With r2SCAN, we obtain for monoclinic Mg3SSe2 [Cm] a lattice parameter along the a axis of 7.152 Å, a lattice constant b of 4.130 Å, a length of lattice vector c of 10.13 Å, a crystallographic density D_x of 2.918 g/cm³, a mean nearest-neighbour distance of 2.506 Å and a mean nearest-neighbour (NN) distance of sulfur for a coordination number of 4 of 2.484 Å.

With r2SCAN+D3(BJ), we obtain for Cu_S⁰ (next to 3 Cu and 1 Zr) in a sheet of Cu2S3Zr (supercell size: 36 atoms) a net spin magnetic moment per cell of 1 μB and a largest on-site spin moment of 0.194 μB.

With r2SCAN, we obtain for monoclinic O4VZn2(100) surface [C2/m] (5.1 Å slab) a net magnetic moment μ of 0.1 μ_B/atom.

With rev-vdW-DF2, we obtain for Ta_Y (site 1 of 2) in C-type O3Y2 (1/16 substitution) (remark: doubtful: differences from other cells or methods may come from unequal k-meshes, smearings or other settings) a largest on-site spin moment of 0.713 μB.

With r2SCAN, we obtain for Sc8Te [P-62m] a lattice parameter along the a axis of 8.475 Å, a length of lattice vector c of 3.539 Å, a crystallographic density D_x of 3.675 g/cm³, a mean nearest-neighbour distance of 3.055 Å and a smallest interatomic separation of 2.958 Å.

Calculations on tetragonal Au5Sn4(001) surface [I4/m] (4.1 Å slab) with r2SCAN yield a mean density of states in a window of roughly ±0.2 eV centred on E_F of 0.445 states/eV per atom.

Calculations on trigonal O8SiSrV2(10-10) surface [P-3] (13.8 Å slab) with r2SCAN yield an ionization potential of 8.6 eV.

Calculations on cubic CuFe4MnO8 [F-43m] with HSE06 (remark: doubtful) yield a largest on-site spin moment of 4.554 μB.

Calculations on tetragonal C3HfTaV(110) surface [I4mm] (4.4 Å slab) with r2SCAN yield a mean nearest-neighbour distance of 2.094 Å, a slab thickness between the outermost nuclei of 2.284 Å and a smallest interatomic separation of 1.972 Å.

With PBEsol, we obtain for monoclinic CoNi4Ru3Si4 [Pm] a volume per atom of 12 Å^3/atom.

Calculations on Mo_Ni⁰ in tetragonal MoNiP2Sr [I-4m2] (supercell size: 25 atoms) with r2SCAN yield a mean density of states in a window of roughly ±0.4 eV centred on E_F of 0.521 states/eV per atom.

With r2SCAN, we obtain for Ta_Ru in tetragonal Al2Ru [I4/mmm] (1/9 substitution) a lattice parameter along the a axis of 3.148 Å, a length of lattice vector c of 8.509 Å, a ⟨d_NN⟩ (dopant site, 14-fold coordination) of 2.836 Å and a ΔV_atom/V_atom of 2.408 %.